First-principles data

GGA-PBEsol predicts that monoclinic Li2TaO3 (C2/m) (remark: without LO-TO splitting) has a top zone-centre optical mode of 681 1/cm.

GGA-PBEsol gives tetragonal CoNi2Cu2Al5 (P4mm) (remark: without LO-TO splitting) a top zone-centre optical mode of 394 1/cm.

PET-OMat-S (machine-learned potential) predicts that monoclinic Li2Ba2ZrS5 (C2/m) (remark: without LO-TO splitting) has a top zone-centre optical mode of 441 1/cm.

r²SCAN gives monoclinic Bi3SbTe2 (C2/c) (remark: doubtful: it relaxed to a cell whose proportions differ from the given one's by over 8%; without LO-TO splitting) a top zone-centre optical mode of 118 1/cm.

GGA-PBEsol predicts that Fe3Ni4 (Immm) (remark: without LO-TO splitting) has a top zone-centre optical mode of 297 1/cm.

PET-OMat-S (machine-learned potential) gives HgGa4P4Se (R3m) (remark: without LO-TO splitting) a top zone-centre optical mode of 360 1/cm.

SevenNet-l3i5 (machine-learned potential) predicts that tetragonal Ag2CuSnSe4 (I-42m) (remark: without LO-TO splitting) has a top zone-centre optical mode of 201 1/cm.

PET-MAD-S 1.6 (machine-learned potential) predicts that rhombohedral Mg4RhAu2Ag (R-3m) (remark: without LO-TO splitting) has a top zone-centre optical mode of 287 1/cm.

GGA-PBEsol predicts that tetragonal Ba5Ag (P4/mmm) (remark: without LO-TO splitting) has a top zone-centre optical mode of 89 1/cm.

SevenNet-l3i5 (machine-learned potential) predicts that Co3Zn (R-3m) (remark: without LO-TO splitting) has a top zone-centre optical mode of 262 1/cm.

GGA-PBEsol gives trigonal Au5CuSn6 (P-31m) (remark: without LO-TO splitting) a top zone-centre optical mode of 188 1/cm.

PET-OMat-S (machine-learned potential) predicts that tetragonal Ti5RhPd4 (P4/mmm) (remark: without LO-TO splitting) has a top zone-centre optical mode of 258 1/cm.

GGA-PBEsol predicts that cubic RhPtNiGa (F-43m) (remark: without LO-TO splitting) has a top zone-centre optical mode of 216 1/cm.

PET-MAD-S 1.6 (machine-learned potential) gives tetragonal KTaN2 (I-42d) (remark: without LO-TO splitting) a top zone-centre optical mode of 941 1/cm.

GGA-PBEsol predicts that monoclinic PdNiSn4 (P21/c) (remark: without LO-TO splitting) has a top zone-centre optical mode of 234 1/cm.

GGA-PBEsol gives tetragonal Rb2RuCl5Br (I4mm) (remark: without LO-TO splitting) a top zone-centre optical mode of 327 1/cm.

PET-MAD-S 1.6 (machine-learned potential) gives orthorhombic HfTiGe4 (Amm2) (remark: without LO-TO splitting) a top zone-centre optical mode of 250 1/cm.

SevenNet-0+D3(BJ) (machine-learned potential) predicts that Hf2ZrTi2S10 (C2/m) (remark: without LO-TO splitting) has a top zone-centre optical mode of 340 1/cm.

SevenNet-0 (machine-learned potential) predicts that tetragonal MgCd4O5 (I4/mmm) (remark: without LO-TO splitting) has a top zone-centre optical mode of 523 1/cm.

GGA-PBEsol gives CoPtNi3Al3 (P4mm) (remark: without LO-TO splitting) a top zone-centre optical mode of 382 1/cm.

PET-MAD-S 1.6 (machine-learned potential) predicts that rhombohedral Cd5S3Te2 (R3m) (remark: without LO-TO splitting) has a top zone-centre optical mode of 288 1/cm.

GGA-PBEsol gives double perovskite MgLa2PtO6 (remark: without LO-TO splitting) a top zone-centre optical mode of 664 1/cm.

MACE-MPA-0 (machine-learned potential) gives tetragonal TaNbWMo (P4mm) (remark: without LO-TO splitting) a top zone-centre optical mode of 235 1/cm.

PET-OMat-S (machine-learned potential) gives hexagonal La6RhSn2 (P-62m) (remark: doubtful: it relaxed to a cell whose proportions differ from the given one's by over 8%; without LO-TO splitting) a top zone-centre optical mode of 121 1/cm.

GGA-PBEsol predicts that Sc3Hf2NbN6 (C2/m) (remark: without LO-TO splitting) has a top zone-centre optical mode of 599 1/cm.

PET-OMat-S (machine-learned potential) predicts that YZr2Zn (P4mm) (remark: without LO-TO splitting) has a top zone-centre optical mode of 162 1/cm.

EAM (force field) predicts that rhombohedral MgNi2Cu3 (R-3m) (remark: doubtful: it relaxed to a cell whose proportions differ from the given one's by over 8%; without LO-TO splitting) has a top zone-centre optical mode of 364 1/cm.

MACE-MPA-0 (machine-learned potential) gives monoclinic CrPd3Au (C2/c) (remark: not the ground state; without LO-TO splitting) a top zone-centre optical mode of 190 1/cm.

rVV10 gives trigonal Hf3S2SeTe3 (P31m) (remark: without LO-TO splitting) a top zone-centre optical mode of 266 1/cm.

PET-OMat-S (machine-learned potential) predicts that tetragonal CrCo5Al4 (P4/mmm) (remark: without LO-TO splitting) has a top zone-centre optical mode of 391 1/cm.

PET-OMat-S (machine-learned potential) predicts that orthorhombic Cs2Ni3Te4 (Fmmm) (remark: without LO-TO splitting) has a top zone-centre optical mode of 253 1/cm.

PET-OMat-S (machine-learned potential) predicts that tetragonal Y4IrAg3 (P4/mmm) (remark: without LO-TO splitting) has a top zone-centre optical mode of 174 1/cm.